Simulation summary

At the r2SCAN level, InGa5AlP7 (R3m) (remark: doubtful) shows an effective mass of electrons of 0.35 m₀. At the SevenNet-0 (machine-learned potential) level, LaCu$_{2}$InO$_{4}$ (P$\bar{3}$m1, #164) ((0001)-plane biaxial strain: -1.5%) (remark: without LO-TO splitting) shows a highest-frequency Γ mode without LO–TO splitting of 751 cm-1. According to LAK, Sr$_{2}$AgO$_{2}$Br (R$\bar{3}$m, #166) has a calculated E$_{g}$^dir of 3.508 eV. At the EAM (force field) level, Ti3Co2Cu (P4/mmm) (+1.5% biaxial strain in the (001) plane) shows a cell volume per atom of 14 Å3/atom. According to LDA, rubidium hexafluororuthenate(V) (R$\bar{3}$m, #166) has a maximum spin magnetic moment on a single atom of 2.054 μB. According to rVV10, trilithium phosphate (P$\bar{3}$m1, #164) has a bulk modulus of 73 GPa. According to PBEsol, Pb4Se2STe (Cmmm) has a formation energy per atom of -0.5 eV atom⁻¹. At the SCAN+rVV10 level, Mg4ZnO5 (I4/mmm) shows an effective mass of electrons of 0.38 m₀.